Relaxed structures from a DFT study of W on Hf's site near the interface of amorphous HfO2 on monolayer WSe2

They can include metastable forms and reference structures, such as a clean host or a free molecule. Learned potentials proposed many of the starting structures, and made any amorphous part.

A periodic cell (H8Hf49O104Se32W17, charge +1, net moment 1 μB), relaxed in r2SCAN+rVV10:
210
Lattice="13.1978 0 0 0 11.4296 0 0 0 20.1295" pbc="T T T"
Se 8.667 0.655 1.541
Se 6.984 3.508 1.525
Se 10.332 3.506 1.54
Se 5.298 6.379 1.546
Se 8.655 6.4 1.519
Se 2.025 0.648 1.614
Se 5.325 0.679 1.595
Se 11.963 0.661 1.584
Se 0.393 3.509 1.576
Se 3.656 3.481 1.596
Se 2.027 6.381 1.591
Se 11.968 6.37 1.562
Se 0.395 9.236 1.583
Se 10.322 9.247 1.56
Se 3.656 9.277 1.604
Se 7.014 9.265 1.552
W 5.345 2.589 3.24
W 8.662 2.57 3.188
W 11.942 2.564 3.247
W 0.379 5.414 3.246
W 3.669 5.408 3.227
W 6.997 5.429 3.168
W 10.303 5.42 3.194
W 5.338 8.307 3.197
W 8.657 8.298 3.205
W 11.946 8.271 3.237
W 10.304 11.144 3.236
W 7.015 11.161 3.225
W 2.019 2.551 3.271
W 2.037 8.287 3.259
W 0.387 11.127 3.277
W 3.687 11.15 3.282
Se 7.039 3.545 4.84
Se 5.348 6.383 4.822
Se 8.64 6.373 4.836
Se 5.38 0.697 4.928
Se 8.658 0.686 4.888
Se 11.931 0.666 4.926
Se 0.367 3.526 4.928
Se 3.672 3.519 4.904
Se 10.277 3.533 4.878
Se 2.025 6.368 4.897
Se 11.919 6.366 4.904
Se 0.381 9.214 4.932
Se 3.709 9.222 4.916
Se 7 9.239 4.871
Se 10.291 9.232 4.9
Se 2.032 0.652 4.952
H 2.845 5.976 7.137
H 5.837 6.715 7.059
O 5.439 3.429 7.235
H 8.561 7 7.287
H 0.404 0.34 7.529
O 1.022 2.123 7.748
O 0.165 10.843 7.699
O 11.089 2.522 7.794
O 3.528 6.227 7.778
O 6.135 6.338 7.901
O 8.46 7.672 7.978
Hf 5.998 1.759 8.05
O 3.245 9.588 8.183
O 7.975 1.363 8.446
O 0.038 5.15 8.438
O 4.145 0.909 8.522
Hf 12.794 3.274 8.545
O 1.164 7.866 8.583
Hf 4.995 4.713 8.709
O 6.167 10.956 8.674
O 11.96 8.674 8.914
O 10.767 6.411 9.019
Hf 2.396 1.857 9.13
O 3.198 3.799 9.121
Hf 0.534 9.744 9.238
W 4.428 10.412 9.22
Hf 10.009 2.038 9.301
Hf 3.055 7.567 9.285
Hf 10.041 8.26 9.295
Hf 12.816 6.755 9.543
Hf 6.952 7.398 9.497
O 5.113 8.52 9.541
O 8.854 3.744 9.575
O 9.903 11.152 9.643
O 5.87 2.917 9.665
O 8.146 9.159 9.835
Hf 7.908 11.206 9.826
O 1.809 0.067 9.86
O 0.852 2.955 10.201
O 11.399 3.676 10.248
O 6.534 5.437 10.163
O 4.116 6.007 10.22
O 11.688 1.334 10.338
Hf 10.011 5.182 10.585
O 1.711 6.324 10.588
O 2.237 9.137 10.621
O 8.831 6.989 10.679
Hf 7.373 3.322 10.987
Hf 2.401 4.384 10.985
O 8.471 1.414 11.057
O 3.173 2.183 11.13
O 12.929 10.563 11.058
O 4.451 10.821 11.139
O 13.152 8.062 11.189
O 10.489 8.96 11.22
O 11.648 6.088 11.377
Hf 11.07 11.127 11.413
O 6.487 7.779 11.618
O 7.12 10.487 11.625
Hf 12.642 2.672 11.791
Hf 1.603 11.059 11.846
Hf 5.277 6.038 11.901
O 8.915 4.345 12.092
Hf 8.471 8.718 12.067
O 6.328 1.887 12.206
Hf 1.73 7.811 12.163
O 0.897 4.275 12.345
O 3.858 7.83 12.333
Hf 4.41 1.325 12.374
O 3.79 4.672 12.391
O 6.388 4.417 12.484
Hf 5.325 9.35 12.541
O 0.762 1.305 12.68
Hf 11.71 7.67 12.667
O 11.281 1.251 12.79
O 9.392 10.665 12.882
Hf 7.657 0.518 13.084
O 1.355 9.525 13.191
O 2.985 0.165 13.253
O 11.809 3.725 13.329
O 9.744 8.03 13.501
O 5.609 11.286 13.539
O 0.457 7.105 13.594
O 7.152 8.964 13.687
O 11.902 9.511 13.709
O 8.565 2.253 13.76
Hf 7.871 4.227 13.917
O 3.748 2.463 13.979
O 5.226 6.305 14.038
Hf 0.068 5.063 14.12
O 7.985 6.229 14.08
O 11.459 6.203 14.143
Hf 10.544 2.426 14.26
Hf 4.272 4.368 14.445
Hf 1.92 1.546 14.46
O 2.668 5.62 14.579
O 4.795 8.993 14.562
O 0.746 3.146 14.823
Hf 10.225 10.061 14.828
O 6.245 3.902 15.048
O 9.627 4.272 15.121
Hf 9.764 6.499 15.15
Hf 6.644 7.542 15.067
Hf 0.333 9.418 15.088
O 7.708 11.346 15.063
O 10.195 0.69 15.321
Hf 3.495 7.298 15.277
O 1.255 11.261 15.425
Hf 5.635 10.737 15.503
O 2.07 8.608 15.788
O 10.197 8.352 15.94
O 11.943 10.361 16.032
O 11.533 2.61 16.097
O 13.169 5.2 16.143
O 7.964 6.869 16.422
O 5.206 7.104 16.393
O 2.318 2.093 16.468
O 4.234 3.999 16.525
O 6.672 9.352 16.548
O 6.087 1.144 16.582
O 8.149 2.875 16.825
O 12.902 8.042 16.823
O 4.031 11.078 16.765
Hf 8.321 0.795 16.883
Hf 0.272 3.234 16.888
Hf 6.218 3.407 17.047
O 10.208 5.844 17.089
O 2.964 6.59 17.087
O 9.612 10.596 17.119
Hf 11.415 0.606 17.154
Hf 10.114 3.735 17.264
Hf 1.966 0.161 17.399
O 0.108 1.204 17.593
Hf 1.701 8.025 17.846
Hf 10.813 8.916 17.806
Hf 12.391 6.135 17.896
O 9.966 1.7 17.989
O 6.472 5.148 18.021
Hf 3.238 3.124 18.091
O 11.923 4.112 18.159
Hf 4.761 6.488 18.229
Hf 8.189 6.438 18.308
O 1.399 9.97 18.308
Hf 5.112 0.506 18.374
O 1.444 3.785 18.362
O 7.329 0.063 18.487
Hf 7.103 9.442 18.506
O 5.264 2.578 18.63
O 8.887 8.381 18.589
O 11.726 10.57 18.713
O 3.147 1.13 18.77
O 9.014 4.573 18.915
O 0.814 6.629 18.878
O 11.287 7.413 18.931
O 6.481 7.509 18.884
O 3.628 8.102 18.918
H 12.663 10.455 18.96
O 3.662 4.976 19.142
H 4.133 8.933 19.142
O 5.287 10.099 19.127
H 2.742 5.293 19.251
H 8.491 3.988 19.48

A periodic cell (H8Hf49O104Se32W17, charge +2), relaxed in r2SCAN+rVV10:
210
Lattice="13.1978 0 0 0 11.4296 0 0 0 20.1295" pbc="T T T"
Se 8.684 0.668 1.542
Se 6.999 3.519 1.527
Se 10.348 3.517 1.541
Se 8.669 6.412 1.519
Se 2.042 0.659 1.618
Se 5.339 0.693 1.6
Se 11.979 0.672 1.584
Se 0.409 3.521 1.578
Se 3.672 3.495 1.6
Se 2.041 6.394 1.594
Se 5.309 6.39 1.55
Se 11.983 6.382 1.565
Se 0.411 9.247 1.587
Se 3.669 9.289 1.609
Se 7.028 9.279 1.554
Se 10.338 9.259 1.561
W 5.36 2.602 3.244
W 8.678 2.582 3.19
W 11.958 2.575 3.247
W 0.394 5.426 3.249
W 3.682 5.421 3.232
W 7.012 5.441 3.169
W 10.318 5.432 3.196
W 5.353 8.32 3.2
W 8.673 8.31 3.204
W 11.96 8.282 3.24
W 7.032 11.175 3.226
W 10.319 11.156 3.236
W 2.034 2.563 3.274
W 2.052 8.299 3.264
W 0.402 11.139 3.278
W 3.702 11.162 3.288
Se 7.055 3.558 4.842
Se 5.365 6.396 4.822
Se 8.655 6.386 4.837
Se 5.4 0.71 4.933
Se 8.675 0.699 4.889
Se 11.945 0.677 4.926
Se 0.381 3.537 4.929
Se 3.685 3.531 4.907
Se 10.293 3.546 4.879
Se 2.038 6.38 4.901
Se 11.934 6.377 4.906
Se 0.395 9.227 4.934
Se 3.725 9.233 4.92
Se 10.305 9.244 4.901
Se 7.017 9.252 4.871
Se 2.046 0.664 4.954
H 5.928 6.65 7.001
H 2.863 5.853 7.132
O 5.448 3.435 7.249
H 8.484 7.024 7.287
H 0.447 0.353 7.54
O 1.025 2.115 7.755
O 11.053 2.462 7.806
O 3.542 6.149 7.756
O 0.216 10.872 7.789
O 6.158 6.333 7.891
Hf 5.992 1.722 8.017
O 8.394 7.686 7.989
O 3.113 9.607 8.158
O 4.052 0.87 8.34
O 7.941 1.267 8.398
O 0.008 5.066 8.501
Hf 12.742 3.194 8.576
O 1.13 7.76 8.564
Hf 5.04 4.71 8.717
O 11.935 8.653 8.878
O 5.944 11.083 8.943
O 10.714 6.403 8.972
Hf 2.433 1.944 9.091
O 3.215 3.859 9.186
Hf 3.077 7.574 9.18
Hf 0.527 9.64 9.215
Hf 9.956 1.964 9.302
Hf 9.993 8.262 9.271
W 4.118 10.536 9.327
Hf 12.738 6.712 9.499
Hf 6.895 7.374 9.524
O 4.984 8.814 9.519
O 8.835 3.683 9.559
O 5.845 2.84 9.656
O 9.86 11.122 9.691
O 8.092 9.154 9.84
O 2.245 11.424 9.83
Hf 7.825 11.188 9.861
O 4.467 6.356 10.085
O 0.84 2.837 10.219
O 6.623 5.334 10.168
O 11.666 1.298 10.328
O 11.375 3.642 10.271
Hf 9.967 5.148 10.546
O 1.931 6.278 10.592
O 8.798 6.988 10.648
O 2.274 9.102 10.567
O 8.417 1.403 11.036
Hf 7.334 3.323 10.984
O 13.041 10.609 10.963
O 3.193 2.188 11.136
Hf 2.323 4.299 11.06
O 13.195 8.013 11.117
O 10.505 8.94 11.19
O 4.322 10.808 11.243
O 11.611 6.089 11.322
Hf 11.107 11.078 11.399
O 6.464 7.808 11.588
O 7.07 10.485 11.661
Hf 12.596 2.612 11.805
Hf 5.305 6.055 11.921
Hf 1.69 11.03 11.861
O 8.881 4.356 12.068
Hf 1.776 7.757 12.125
Hf 8.47 8.715 12.069
O 6.316 1.896 12.242
O 0.827 4.24 12.35
O 3.784 4.748 12.315
Hf 4.407 1.354 12.437
O 3.861 7.854 12.405
O 6.354 4.408 12.515
Hf 11.723 7.651 12.632
Hf 5.325 9.36 12.592
O 0.774 1.262 12.657
O 11.278 1.205 12.792
O 9.383 10.649 12.853
Hf 7.65 0.519 13.101
O 1.385 9.505 13.147
O 2.984 0.188 13.322
O 11.764 3.704 13.314
O 0.467 7.055 13.52
O 9.762 8.017 13.469
O 11.919 9.514 13.649
O 5.597 11.301 13.574
O 8.566 2.255 13.743
O 7.161 8.941 13.688
Hf 7.877 4.233 13.916
O 3.704 2.526 13.961
O 5.251 6.328 14.039
Hf 0.017 5.05 14.128
O 7.991 6.236 14.085
O 11.454 6.199 14.115
Hf 10.531 2.409 14.271
Hf 1.89 1.554 14.477
Hf 4.308 4.393 14.451
O 2.705 5.623 14.566
O 4.815 9.007 14.602
O 0.691 3.132 14.816
Hf 10.238 10.062 14.805
O 6.27 3.916 15.069
O 9.624 4.264 15.115
Hf 6.661 7.552 15.106
Hf 0.336 9.43 15.072
O 7.706 11.349 15.073
Hf 9.767 6.497 15.152
O 10.184 0.678 15.319
Hf 3.506 7.312 15.27
O 1.244 11.26 15.427
Hf 5.636 10.748 15.543
O 2.061 8.609 15.762
O 10.187 8.361 15.918
O 11.942 10.369 15.989
O 11.516 2.607 16.101
O 13.158 5.201 16.137
O 7.979 6.85 16.439
O 5.209 7.094 16.4
O 2.309 2.103 16.46
O 4.243 4 16.509
O 6.088 1.149 16.608
O 6.684 9.355 16.572
O 8.153 2.872 16.84
O 12.894 8.05 16.807
O 4.027 11.087 16.788
Hf 8.322 0.791 16.907
Hf 0.256 3.232 16.899
Hf 6.227 3.418 17.068
O 10.242 5.837 17.067
O 2.961 6.604 17.077
O 9.621 10.598 17.131
Hf 11.41 0.595 17.157
Hf 10.112 3.737 17.27
Hf 1.966 0.168 17.409
O 0.103 1.206 17.591
Hf 1.692 8.031 17.834
Hf 10.8 8.908 17.802
Hf 12.388 6.133 17.9
O 9.971 1.694 17.996
O 6.463 5.158 18.042
Hf 3.235 3.14 18.083
O 11.924 4.106 18.164
Hf 4.749 6.503 18.242
Hf 8.173 6.446 18.338
O 1.391 9.975 18.299
Hf 5.107 0.522 18.403
O 1.44 3.797 18.353
O 7.329 0.071 18.511
Hf 7.098 9.453 18.544
O 5.253 2.597 18.639
O 8.881 8.384 18.591
O 11.747 10.548 18.688
O 3.137 1.152 18.773
O 9.02 4.587 18.915
O 0.813 6.641 18.872
O 11.277 7.406 18.926
O 6.473 7.517 18.899
O 3.616 8.117 18.912
H 12.685 10.427 18.931
O 3.649 4.986 19.136
H 4.116 8.949 19.145
O 5.276 10.11 19.138
H 2.729 5.301 19.252
H 8.522 4.004 19.505

A periodic cell (H8Hf49O104Se32W17, charge +1, net moment 1 μB), relaxed in r2SCAN+rVV10:
210
Lattice="13.1978 0 0 0 11.4296 0 0 0 20.1295" pbc="T T T"
Se 8.727 0.674 1.533
Se 7.039 3.528 1.534
Se 10.394 3.526 1.542
Se 8.707 6.411 1.524
Se 2.083 0.669 1.624
Se 5.378 0.702 1.599
Se 12.023 0.68 1.581
Se 0.458 3.529 1.589
Se 3.715 3.507 1.614
Se 2.088 6.398 1.613
Se 5.345 6.389 1.566
Se 12.034 6.378 1.584
Se 0.454 9.251 1.589
Se 3.709 9.291 1.618
Se 7.061 9.275 1.556
Se 10.379 9.26 1.56
W 5.406 2.607 3.25
W 8.724 2.586 3.185
W 7.053 5.446 3.182
W 10.357 5.437 3.202
W 5.392 8.321 3.209
W 8.714 8.313 3.203
W 12.002 8.288 3.243
W 7.076 11.179 3.218
W 10.361 11.161 3.23
W 2.079 2.568 3.286
W 12.003 2.582 3.25
W 0.44 5.428 3.264
W 3.726 5.427 3.255
W 2.091 8.307 3.271
W 0.443 11.146 3.28
W 3.743 11.17 3.291
Se 7.105 3.558 4.845
Se 5.41 6.402 4.844
Se 8.698 6.395 4.846
Se 5.451 0.706 4.924
Se 8.719 0.702 4.882
Se 11.984 0.682 4.926
Se 0.427 3.537 4.942
Se 3.736 3.529 4.925
Se 10.336 3.549 4.88
Se 2.074 6.395 4.912
Se 11.974 6.384 4.915
Se 0.433 9.236 4.939
Se 3.766 9.246 4.924
Se 7.06 9.261 4.87
Se 10.345 9.252 4.898
Se 2.085 0.666 4.963
H 2.867 5.365 7.043
H 5.864 6.693 7.069
O 5.605 3.586 7.273
H 8.489 7.078 7.301
H 0.315 0.29 7.591
O 3.462 5.841 7.639
O 3.924 1.35 7.811
O 0.872 2.026 7.818
O 10.941 2.518 7.833
O 0.093 10.789 7.777
Hf 5.835 1.767 7.974
O 6.027 6.419 7.985
O 8.381 7.731 8.009
O 3.414 9.164 8.081
O 7.842 1.12 8.338
O 13.149 5.017 8.434
O 0.961 7.708 8.432
Hf 12.645 3.149 8.666
Hf 5.001 4.693 8.777
Hf 2.834 7.32 8.926
O 11.859 8.627 8.882
Hf 2.441 1.823 8.985
O 10.639 6.347 8.958
Hf 9.738 1.824 9.171
O 5.63 11.3 9.181
O 3.204 3.748 9.304
Hf 9.966 8.24 9.332
Hf 0.449 9.618 9.255
Hf 12.667 6.637 9.481
W 4.076 10.113 9.489
O 8.819 3.617 9.607
Hf 6.912 7.41 9.565
O 5.447 8.795 9.602
O 2.223 11.246 9.624
O 5.786 2.844 9.69
O 9.757 11.126 9.712
O 8.113 9.159 9.928
Hf 7.63 11.143 9.878
O 4.162 6.274 10.11
O 6.487 5.359 10.219
O 11.484 1.444 10.3
O 0.826 2.842 10.282
O 2.406 8.916 10.324
O 11.527 3.877 10.403
O 1.615 6.224 10.508
Hf 9.943 5.128 10.559
O 8.808 6.985 10.72
O 13.043 10.786 10.9
O 8.274 1.36 10.995
Hf 7.254 3.299 11.015
Hf 2.205 4.348 11.012
O 13.179 8.151 11.031
O 3.056 1.715 11.109
O 10.483 8.993 11.226
O 11.538 6.242 11.311
O 4.143 10.593 11.416
Hf 11.059 11.147 11.378
O 6.454 7.728 11.704
O 6.994 10.446 11.727
Hf 1.743 11.343 11.735
Hf 12.548 2.72 11.84
Hf 5.184 6.045 11.889
Hf 1.754 7.834 12.011
O 8.819 4.349 12.071
Hf 8.443 8.726 12.127
O 6.292 1.901 12.314
O 3.689 4.681 12.302
O 0.788 4.283 12.415
O 3.794 7.791 12.44
Hf 4.41 1.263 12.471
O 6.271 4.412 12.558
Hf 11.715 7.727 12.621
Hf 5.282 9.293 12.645
O 0.75 1.371 12.721
O 11.255 1.259 12.777
O 1.441 9.653 12.935
O 9.346 10.678 12.876
Hf 7.625 0.501 13.145
O 2.938 0.24 13.393
O 11.759 3.748 13.415
O 0.488 7.145 13.451
O 9.782 8.091 13.534
O 11.929 9.638 13.518
O 5.562 11.274 13.616
O 8.544 2.25 13.75
O 7.142 8.94 13.775
O 3.738 2.539 13.94
Hf 7.852 4.245 13.913
O 5.2 6.317 14.035
O 8.004 6.244 14.104
O 11.478 6.267 14.135
Hf 0.039 5.12 14.206
Hf 10.508 2.409 14.289
Hf 4.321 4.403 14.443
Hf 1.918 1.665 14.493
O 2.657 5.582 14.592
O 4.731 8.99 14.638
Hf 0.457 9.659 14.78
Hf 10.283 10.023 14.818
O 0.7 3.221 14.895
O 6.273 3.925 15.107
O 9.591 4.251 15.132
Hf 6.625 7.514 15.13
O 7.664 11.348 15.117
Hf 9.78 6.486 15.188
O 10.181 0.648 15.303
Hf 3.406 7.299 15.262
O 1.309 11.343 15.403
Hf 5.609 10.726 15.579
O 1.825 8.529 15.703
O 12.05 10.366 15.878
O 10.229 8.328 15.968
O 11.493 2.58 16.116
O 13.074 5.231 16.242
O 5.127 7.047 16.385
O 2.327 2.109 16.486
O 4.234 4.009 16.524
O 7.957 6.846 16.463
O 6.051 1.121 16.649
O 6.619 9.312 16.605
O 3.997 11.059 16.822
Hf 8.332 0.732 16.939
O 8.135 2.81 16.878
Hf 0.204 3.245 16.945
Hf 11.42 0.528 17.126
Hf 6.213 3.402 17.09
O 10.191 5.784 17.1
O 2.86 6.636 17.074
O 9.693 10.541 17.093
O 12.678 7.945 17.192
Hf 10.071 3.685 17.29
Hf 1.96 0.166 17.423
O 0.101 1.181 17.578
Hf 1.533 7.988 17.854
Hf 10.799 8.794 17.887
O 9.977 1.62 17.995
Hf 3.214 3.141 18.095
O 6.446 5.142 18.051
Hf 12.303 6.066 18.121
O 11.861 4.013 18.236
Hf 4.69 6.497 18.234
O 1.371 9.955 18.287
Hf 5.08 0.516 18.432
O 1.408 3.764 18.398
Hf 8.167 6.423 18.359
O 7.331 0.012 18.525
O 8.805 8.386 18.611
Hf 7.017 9.405 18.581
O 5.223 2.594 18.666
O 11.783 10.471 18.652
O 3.113 1.145 18.793
H 12.738 10.35 18.835
O 8.976 4.537 18.938
O 6.413 7.474 18.918
O 3.537 8.084 18.921
O 0.797 6.576 19.001
O 3.592 4.998 19.139
O 11.026 7.232 19.088
H 4.006 8.916 19.178
O 5.222 10.114 19.184
H 2.671 5.312 19.257
H 8.451 3.966 19.515

A periodic cell (H8Hf49O104Se32W17, charge -1, net moment 1 μB), relaxed in r2SCAN+rVV10:
210
Lattice="13.1978 0 0 0 11.4296 0 0 0 20.1295" pbc="T T T"
Se 5.335 0.67 1.514
Se 6.974 3.483 1.543
Se 10.329 3.484 1.549
Se 8.651 6.381 1.519
Se 2.037 0.608 1.638
Se 8.655 0.63 1.559
Se 11.964 0.644 1.576
Se 0.398 3.484 1.583
Se 3.661 3.454 1.612
Se 11.966 6.342 1.575
Se 2.031 6.352 1.597
Se 5.291 6.359 1.552
Se 0.391 9.204 1.59
Se 10.322 9.226 1.562
Se 3.643 9.273 1.631
Se 7.009 9.252 1.563
W 5.34 2.498 3.249
W 8.663 2.55 3.197
W 3.673 5.388 3.24
W 6.997 5.425 3.175
W 10.293 5.399 3.202
W 11.94 8.247 3.244
W 5.33 8.285 3.203
W 8.666 8.275 3.207
W 10.32 11.12 3.237
W 6.948 11.174 3.23
W 2.016 2.524 3.278
W 11.942 2.539 3.251
W 0.385 5.39 3.254
W 2.016 8.249 3.269
W 0.36 11.093 3.28
W 3.775 11.177 3.285
Se 7.028 3.515 4.844
Se 5.347 6.369 4.831
Se 2.043 0.612 4.943
Se 11.929 0.649 4.94
Se 8.648 0.658 4.884
Se 0.37 3.498 4.934
Se 3.676 3.485 4.909
Se 10.276 3.511 4.884
Se 2.027 6.339 4.914
Se 11.916 6.34 4.91
Se 8.637 6.359 4.85
Se 0.374 9.188 4.939
Se 3.705 9.218 4.918
Se 6.996 9.226 4.868
Se 10.288 9.213 4.907
Se 5.418 0.692 5.027
H 5.883 6.568 7.012
H 2.815 5.778 7.191
O 5.435 3.484 7.271
H 8.388 7.045 7.327
H 0.365 0.353 7.522
O 0.089 10.876 7.736
O 0.972 2.11 7.775
O 10.996 2.463 7.826
O 3.513 6.126 7.762
O 6.161 6.26 7.891
Hf 5.992 1.735 8.012
O 8.308 7.732 8.005
O 4.017 1.012 8.203
O 2.782 9.479 8.226
O 7.981 1.318 8.428
O 13.09 5.044 8.52
Hf 12.689 3.162 8.617
O 1.037 7.678 8.585
Hf 5.001 4.701 8.757
O 11.888 8.637 8.898
O 10.619 6.4 8.981
O 5.968 11.268 9.045
Hf 2.423 1.904 9.079
Hf 3.029 7.598 9.142
Hf 0.602 9.648 9.121
O 3.16 3.866 9.2
O 5.004 8.729 9.217
W 4.062 10.571 9.173
Hf 9.912 1.984 9.341
Hf 9.929 8.266 9.294
Hf 12.655 6.715 9.514
Hf 6.702 7.485 9.48
O 8.755 3.697 9.58
O 5.799 2.866 9.679
O 9.852 11.148 9.715
O 8.038 9.188 9.849
O 2.131 11.398 9.783
Hf 7.785 11.226 9.893
O 4.45 6.419 10.092
O 0.797 2.862 10.243
O 6.556 5.353 10.238
O 11.7 1.295 10.311
O 11.272 3.617 10.314
Hf 9.865 5.17 10.548
O 1.9 6.232 10.62
O 8.761 7.026 10.712
O 2.161 9.033 10.67
O 13.027 10.538 10.926
Hf 7.259 3.325 11.007
O 8.386 1.428 11.084
O 3.153 2.16 11.118
Hf 2.277 4.27 11.057
O 13.118 7.914 11.179
O 10.465 8.943 11.21
O 4.303 10.783 11.285
O 11.507 6.049 11.356
Hf 11.122 11.056 11.361
O 6.374 7.864 11.576
O 7.055 10.487 11.705
Hf 12.575 2.587 11.809
Hf 1.694 10.922 11.817
Hf 5.274 6.066 11.913
O 8.809 4.353 12.091
Hf 1.729 7.679 12.141
Hf 8.418 8.725 12.067
Hf 4.379 1.246 12.35
O 6.275 1.877 12.269
O 3.763 4.742 12.291
O 0.787 4.226 12.382
O 3.812 7.821 12.479
O 0.752 1.214 12.63
O 6.277 4.387 12.582
Hf 11.669 7.611 12.644
Hf 5.25 9.382 12.595
O 11.252 1.176 12.784
O 9.36 10.645 12.876
Hf 7.62 0.505 13.128
O 1.338 9.452 13.178
O 2.946 0.13 13.313
O 11.713 3.671 13.33
O 9.718 8.039 13.511
O 0.408 7.024 13.585
O 5.577 11.292 13.624
O 7.128 8.925 13.706
O 11.896 9.484 13.655
O 8.547 2.235 13.779
O 3.669 2.472 13.916
Hf 7.86 4.214 13.926
Hf 13.152 5.009 14.131
O 7.971 6.217 14.097
O 11.39 6.158 14.131
O 5.247 6.313 14.06
Hf 10.507 2.354 14.274
Hf 1.865 1.511 14.425
Hf 4.332 4.321 14.379
O 2.732 5.552 14.567
O 4.786 8.993 14.637
O 0.646 3.085 14.81
Hf 10.228 10.001 14.775
O 6.269 3.86 15.089
Hf 6.634 7.538 15.105
Hf 0.33 9.383 15.055
O 7.682 11.335 15.111
O 9.591 4.233 15.154
Hf 9.727 6.475 15.178
O 10.176 0.617 15.327
Hf 3.503 7.255 15.252
O 1.222 11.219 15.417
Hf 5.618 10.715 15.567
O 2.039 8.545 15.761
O 10.154 8.329 15.945
O 11.919 10.303 16.006
O 11.485 2.562 16.107
O 13.12 5.156 16.145
O 2.272 2.06 16.441
O 5.188 7.086 16.418
O 4.232 3.938 16.482
O 7.941 6.814 16.452
O 6.683 9.327 16.595
O 6.062 1.113 16.652
O 12.867 7.986 16.826
O 4 11.052 16.804
Hf 8.302 0.744 16.944
O 8.13 2.821 16.879
Hf 0.232 3.18 16.882
Hf 6.199 3.372 17.078
O 10.2 5.81 17.101
O 2.944 6.552 17.073
Hf 11.389 0.543 17.157
O 9.605 10.573 17.203
Hf 10.084 3.696 17.277
Hf 1.952 0.128 17.384
O 0.08 1.162 17.587
Hf 1.673 7.977 17.822
Hf 10.793 8.874 17.811
Hf 12.366 6.09 17.912
O 9.964 1.658 18.011
Hf 3.209 3.101 18.049
O 6.436 5.117 18.049
O 11.896 4.064 18.168
Hf 4.726 6.463 18.242
O 1.415 3.762 18.331
Hf 8.152 6.405 18.345
O 1.375 9.929 18.275
Hf 5.079 0.488 18.44
O 7.301 0.033 18.549
O 8.863 8.337 18.604
Hf 7.079 9.412 18.567
O 5.21 2.571 18.65
O 11.758 10.504 18.698
O 3.101 1.121 18.762
O 8.991 4.542 18.93
O 0.801 6.586 18.873
O 11.268 7.374 18.944
O 6.45 7.476 18.908
O 3.583 8.067 18.921
H 12.705 10.378 18.905
O 3.622 4.939 19.123
O 5.243 10.054 19.126
H 2.702 5.254 19.238
H 4.084 8.899 19.152
H 8.488 3.963 19.519
